Calculated properties

Q: What does PBE0@PBE give for trigonal K₃B₂Nb₃O₁₂ (P31m)?
A: The theoretical E_g^dir is 5.089 eV.

Q: What does DFT (r2SCAN) give for cubic Cu₃In (Pm3̄m)?
A: The density of states N(E) averaged over approximately E_F ± 0.2 eV is 0.274 states/eV per atom and the average Fermi velocity is 12.22 10⁵ m/s.

Q: What does WC give for cubic In₂O (Pn3̄m)?
A: The density of states N(E) averaged over approximately E_F ± 0.2 eV is 0.547 states/eV per atom.

Q: What does MACE-MPA-0 (machine-learned potential) give for C-type Y₂O₃ ((001) plane strained biaxially by +2.4%)?
A: The energy relative to the unstrained structure is 11.39 meV per atom and the mean biaxial stress (tension positive) is 4.866 GPa.

Task: estimate the DFT (r2SCAN) result for sinoite (Si₂N₂O) ((010) plane strained biaxially by -3.6%).
Answer: theoretical E_g^dir 6.080 eV

Task: estimate the WC result for wurtzite CuH ((101̄0) plane strained biaxially by -1%).
Answer: theoretical band gap 0.63 eV

Task: estimate the DFT (PBE) result for hexagonal CaCd₉Co₂ (P6/mmm).
Answer: density of states N(E) averaged over approximately E_F ± 0.4 eV 0.673 states/eV per atom, spin polarization around the Fermi energy -48.59 % and max. atomic spin moment m_s 1.381 μB

Task: estimate the SevenNet-l3i5 (machine-learned potential) result for PbTi2SnSe6 (P4/mmm).
Answer: average volume per atom 25.0 Å³ per atom

Q: What does DFT (LDA) give for InAlO3 (C2/m) (remark: doubtful)?
A: The harmonic average of the effective mass of holes over crystal directions is 0.917 m_e.

Measurements on ZrO2 (Fm-3m) find a band gap of 5.8 eV (cubic fluorite, indirect).
Q: What does hybrid DFT (HSE06) give for c-ZrO₂?
A: The theoretical band gap is 5.06 eV.

Task: estimate the DFT (PBE) result for orthorhombic TiSiO₄ (Cmmm) (+1.6% biaxial strain in (001), no Poisson relaxation).
Answer: lowest optical-branch frequency at the BZ center (negative for an imaginary mode) -103.9 cm-1

Task: estimate the r²SCAN+D3(BJ) result for BeIBr (Ima2) (-3.6% biaxial strain in the (001) plane, other dimensions held).
Answer: ⟨d_NN⟩ 2.254 Å, minimum first-shell coordination distance d_min of I 2.400 Å and maximum first-shell I–neighbour separation r_max 2.400 Å

Q: What does SevenNet-0 (machine-learned potential) give for tetragonal Ba₄PbO₅ (I4/mmm)?
A: The incompressibility is 65 GPa.

Task: estimate the PBE0@PBE result for an ultrathin sheet of ZrSn₃S₈.
Answer: theoretical band gap 2.34 eV

Task: estimate the DFT (PBE) result for monoclinic Fe₆ZnSn (P2/m).
Answer: ⟨d_NN⟩ (Sn site, 14-fold coordination) 2.834 Å

Task: estimate the DFT (PBE) result for trigonal ZrSnSe₄ (P3̄m1) (remark: doubtful: it includes the strain energy of another functional's geometry).
Answer: formation energy -0.84 eV atom⁻¹